Simulation summary

[DFT (PBEsol)] ordered Mg₀.₆Zn₀.₄O [R3̄m, rhombohedral]: average electron effective mass = 0.29 m_0
[DFT (PBE)] Mg7ZnO8 [P2/m], at 1.5 GPa: average electron effective mass = 0.34 m_0